DFT results

Crystal  Symmetry  Case  Theory  Remark  Result
K<sub>2</sub>N<sub>2</sub>O<sub>5</sub>  No. 1  F at the O position (F<sub>O</sub>) (site 2 of 5), 1 out of 20  HSE06  -  unit-cell parameter a 4.580 Å; unit cell dimension b 5.285 Å; c-axis length 7.099 Å; mean shortest interatomic distance from the doping site 2.212 Å; atomic volume change ΔΩ/Ω<sub>0</sub> 0.927 %
RuPd<sub>2</sub>O<sub>6</sub>  No. 162  -  rVV10  -  formation energy from the elements -0.63 eV atom⁻¹
Cd<sub>2</sub>Hg<sub>8</sub>S<sub>5</sub>Se<sub>5</sub>  No. 8  Al at the Hg position (Al<sub>Hg</sub>) (site 8 of 8), 1 out of 16  r²SCAN  -  unit-cell parameter a 30.35 Å; unit cell dimension b 4.277 Å; c-axis length 8.555 Å; average of the 4 shortest interatomic distances from the doping site 2.359 Å; atomic volume change ΔΩ/Ω<sub>0</sub> -0.493 %
InAsS4  I-4  Ga substituting for In, 1 in 5  DD-RSH-CAM  -  calculated widest gap in the density of states around E<sub>F</sub> 3.498 eV; calculated E<sub>gap</sub> (HOMO-LUMO) 3.498 eV
ScHfNi(001)  No. 62  3.8 Å thick film  HSE06  -  density of electronic states g(E) within roughly 0.2 eV on either side of the Fermi level 0.959 states/eV per atom
SnGeSe<sub>4</sub>  No. 11  atomically thin sheet, 1L  LDA  -  ionization potential (IP) 5.80 eV
double perovskite NaLa<sub>2</sub>RuO<sub>6</sub>  -  Re at the Ru position (Re<sub>Ru</sub>), 1 out of 4  PBEsol  not the ground state  substitution energy E<sub>sub</sub> -2.50 eV
Sc4Ge2N  I4/mmm  -  BEEF-vdW  -  calculated E<sub>g</sub> 0.00 eV
MoPd6Al  P4/mmm  Sn substituting for Al, 1 in 4  PET-OMat-S (machine-learned potential)  -  substitution energy E<sub>sub</sub> 0.78 eV
Fe<sub>4</sub>Ni(10-11)  No. 166  6.3 Å thick film  LDA  -  calculated E<sub>g</sub> 0.00 eV
TbIr2Ge2  -  slab cut parallel to the (100) plane, approx. thickness 8 Å, Pt instead of the outermost Ir  PBEsol  -  workfunction 4.31 eV
V<sub>3</sub>RuTe<sub>6</sub>  No. 148  -  PBEsol  not the ground state  formation energy from the elements -0.25 eV atom⁻¹
V9Ir  C2/m  (100) surface, 18.0 Å film  PBEsol  -  density of electronic states g(E) within roughly 0.2 eV on either side of the Fermi level 1.286 states/eV per atom
V2Mo2C3  C2/m  -  PET-MAD-S 1.6 (machine-learned potential)  without LO-TO splitting  highest optical phonon frequency at Γ 742 1/cm
HfZr<sub>2</sub>Ti<sub>2</sub>N<sub>5</sub>  No. 71  neutral Zr-site vacancy (V<sub>Zr</sub>), 50 atoms per supercell  r²SCAN  -  density of electronic states g(E) within roughly 0.4 eV on either side of the Fermi level 0.361 states/eV per atom
Sc<sub>2</sub>Co<sub>3</sub>Ga(10-10)  No. 194  4.3 Å thick film  r²SCAN  -  average nearest-neighbor distance 2.431 Å; z<sub>max</sub> − z<sub>min</sub> of the slab's atomic positions 3.184 Å; min. internuclear distance 2.218 Å
MgV<sub>4</sub>AlC<sub>2</sub>  No. 187  Pb at the Al position (Pb<sub>Al</sub>), 1 out of 4  r2SCAN+rVV10+SOC  -  substitution energy E<sub>sub</sub> 1.51 eV
Y<sub>2</sub>CS  No. 166  neutral Y-site vacancy (V<sub>Y</sub>), 28-atom supercell, referenced to the pure elements  vdW-DF3-opt2  doubtful: it includes the strain energy of another functional's geometry  ΔE<sub>f</sub> 7.13 eV
MgV2O4  R3m  Al substituting for Mg (4-fold site), 1 in 4  r²SCAN  -  unit-cell parameter a 5.856 Å; c-axis length 14.71 Å; average of the 4 shortest interatomic distances from the doping site 1.798 Å; atomic volume change ΔΩ/Ω<sub>0</sub> -1.119 %
Mg2CdHg4Te7  Cm  -  MGGAC  -  calculated widest gap in the density of states around E<sub>F</sub> 1.033 eV; calculated E<sub>gap</sub> (HOMO-LUMO) 1.033 eV
La<sub>3</sub>Pd<sub>2</sub>Ag(11-20)  No. 167  3.8 Å thick film  PBEsol  doubtful: the cell's symmetry or starting geometry may have kept it from a lower structure  surface energy γ 0.95 J/m^2
Ac2S2Te  P-3m1  (11-20) surface, 4.8 Å film  HSE06  -  surface energy γ 0.57 J/m^2
SrTiF<sub>6</sub>  -  (110)-oriented film, roughly 9 angstroms thick, using the ordered phase's crystallographic axes, outermost fluorine atoms replaced by hydrogen  PBEsol  -  net spin moment 0.01 μ_B/atom
PbTi2O5  Pmmn  (100) surface, 3.7 Å film  HSE06  -  surface energy γ 0.48 J/m^2